DFT results

formula & space group & case & lab value & functional & remark & surface formation energy [J/m²] \\
\hline
HgBiSb & C2/m, #12 & (001) surface & - & r2SCAN+rVV10 & perhaps lowered by a distortion & 0.47 \\
KSbTeO6 & P-31c & (0001) surface & - & r2SCAN & - & 0.36 \\
cubic BaF$_2$ & Fm$\bar{3}$m, #225 & (331) surface & BaF2 (fluorite, Fm-3m): surface energy = 0.28 J/m² (controlled cleavage) & r2SCAN & - & 0.45 \\
Sc$_3$Ni$_3$Al & Cmcm, #63 & (010) surface, no spin & - & r2SCAN & - & 1.57 \\
AuSiP & R3m & (01-12) surface & - & r2SCAN & may be polar & 1.06 \\
ordered CuTe$_{0.5}$S$_{0.5}$ & P$\bar{4}$m2, #115 & (101) surface & - & r2SCAN & - & 0.40 \\
AgZn$_2$GaSe$_4$ & I$\bar{4}$2m, #121 & (102) surface & - & r2SCAN & - & 0.39 \\
MnPt$_4$ & Cmmm, #65 & (111) surface & - & r2SCAN & - & 2.08 \\
HfVW & Imma, #74 & (011) surface & - & r2SCAN & - & 2.85 \\
Zr$_2$Zn & I4/mmm, #139 & (103) surface & - & r2SCAN & - & 1.67 \\
AgBO$_2$ & Cc, #9 & (110) surface & - & r2SCAN & may be polar & 0.45 \\
C$_{22}$H$_4$O$_2$F$_8$ & P$\bar{1}$, #2 & (100) surface & - & r2SCAN+rVV10 & - & 0.16 \\